Simulation summary

formula; system; theory; remark; result
α-cristobalite SiO2(101) with 4.9 single silanols per nm²; "Cl atom (in ClF2; bonded to 2 F, and to O of the surface) of reacted ClF3 (split into ClF2HO (with OH from the slab, with no bond to the surface) and F (on Si)), coverage 0.61 per nm²"; HSE06 ΔSCF on r²SCAN+rVV10 geometries; "its lab check passed, but had no case like this; other products may be lower; less sure, as electrons probably drifted into a level that the hole pulls down"; Cl 2p3/2 core ionization energy (relative to the vacuum level of the surface with no adsorbate, calibrated using one experimental peak) 210.82 eV
monoclinic P21/c Hf0.5Zr0.5O2 with 6.25% cation-site Sc doping and 1.56% of O sites vacant for charge compensation; coherent with the (001) plane of the polar phase at +1% biaxial strain, in its own most stable orientation, one SQS supercell (Hf15Zr15Sc2O63); r²SCAN+rVV10; -; "cell angle beta 99.0 degrees; average volume per cation 34.80 Å^3; in-plane film stress, averaged over the two in-plane directions (tensile > 0) 3.3 GPa"
a-In-Zn-O (cation ratio In:Zn = 1:1); "In atom (bonded to 6 O; 2.34 Å from the defect) at interstitial H (charge +1; as a hydroxyl; nearest metals In at 2.3 Å, Zn at 2.5 Å, In at 2.6 Å, In at 2.6 Å and In at 2.9 Å)"; HSE06 on r²SCAN geometries; "such values missed their lab check, which had only other elements; a learned potential made the glass"; ¹¹⁵In quadrupolar coupling constant C_Q -111 MHz
a-Ga-Zn-O (cation ratio Ga:Zn = 1:1); "O atom (bonded to 2 Ga and 1 Zn; 3.61 Å from the defect) at interstitial H (charge +1; as a hydroxyl; nearest metals Ga at 2.4 Å, Ga at 2.6 Å, Zn at 2.6 Å, Zn at 2.6 Å and Zn at 2.6 Å)"; r²SCAN; "such values missed their lab check; a learned potential made the glass; includes a lasting rearrangement of the glass"; "C_Q(¹⁷O) 5.65 MHz; η (EFG) 0.20"
the reaction TaH(Cp)* → Ta(Cp)* + H* on Si-terminated TaSi2(10-12); -; RPBE//rev-vdW-DF2; this method puts whole depositions too far uphill; reaction energy relative to isolated adsorbed species, without coadsorbate interactions 0.05 eV
surface reaction CO2_ads → CO_ads + O_ads on Ru(0001) with 5.9 × 10¹⁴ cm⁻² of preadsorbed O; 1.02 nm² of surface per periodic cell; r²SCAN+rVV10//rev-vdW-DF2; "the same calculation in rev-vdW-DF2 missed its lab check on clean surfaces' barriers; the barrier may be too high, as the path starts above the reactants' lowest state; it binds differently on the clean surface"; coverage-induced shift of the transition-state energy from its clean-surface value, both relative to the gas phase 0.74 eV
SiO2/GaN (polar faces); "Si atom (bonded to 4 O at 1.59 to 1.76 Å; 1.8 Å from the defect's centre; 4.3 Å into the amorphous SiO2 from the interface at the Ga face (0001) of GaN) at an O vacancy (charge +2; 4.4 Å into the amorphous SiO2 from the interface at the Ga face (0001) of GaN) in a stack"; HSE; "one small model of the interface; includes a wider rearrangement of the stack; atoms move off their sites; the defect has rebonded away from its first site"; ground-state intrinsic atomic orbital charge q_IAO of Si 1.85 e
free-standing (011) slab of monoclinic (P21/c) Hf0.5Zr0.5O2 with 10 cation layers; bare, with alternating planes of hafnium and zirconium; r²SCAN+rVV10; not checked against measurements; "d_1,2 (cation layers numbered from the surface, mean of both surfaces) 1.270 Å; d_2,3 (cation layers numbered from the surface, mean of both surfaces) 2.272 Å; d_3,4 (cation layers numbered from the surface, mean of both surfaces) 1.493 Å; d_4,5 (cation layers numbered from the surface, mean of both surfaces) 2.165 Å; d_5,6 (cation layers numbered from the surface, mean of both surfaces) 1.520 Å"
substitutional N on the O site in amorphous In-Zn-O (In:Zn = 1:2); at an O site originally bonded to Zn at 1.93 Å, Zn at 2.07 Å, Zn at 2.07 Å, Zn at 2.15 Å, Zn at 2.16 Å; HISS; "a learned potential made the glass; not checked against measurements, and a related check on crystals missed; one site in one model"; "transition level (+/-) below Ec 1.12 eV; transition level (+/-) above Ev 1.79 eV"
Pca2₁ HfO2 with 6.25% Ce on the cation sites; (111)-oriented film at -2% epitaxial strain, biaxial, one Hf30Ce2O64 special quasirandom structure, uniform switching through the t-phase; GGA-PBEsol; "not checked against measurements; the tetragonal structure is distorted"; "polarisation switching barrier 55.3 meV per formula unit; ΔE between final and initial polarization states, E_final − E_initial, with dopants kept on their original sites 8.3 meV per formula unit; c-axis spontaneous polarization, half the polarization change on switching 55.4 μC/cm2"
WCl5 on the fully Si–H terminated 4H-SiC(0001) surface; non-dissociative adsorption, θ = 1.02 nm⁻²; RPBE-D3//r²SCAN+rVV10; not checked against measurements; energy of adsorption, negative when adsorption is favorable -0.41 eV
Ir(111) slab with a p(2×2) array of O adatoms in threefold fcc positions (¼ monolayer); "Cl atom (in Cl2Si; bonded to Si) of reacted Si2Cl6 (split into Cl2Si (on Ir and O), Cl3OSi (with O from the slab, on Ir) and Cl (on Ir)), at a coverage of 0.98/nm²"; r²SCAN on r²SCAN+rVV10 geometries; other products may be lower; "Bader atomic charge q(Cl) in the electronic ground state -0.73 e; q_Bader(Cl) with the core hole (hole charge included) -0.02 e; gain in QTAIM electron population of the adsorbate due to the core hole (exaggerates the charge transfer) 0.78"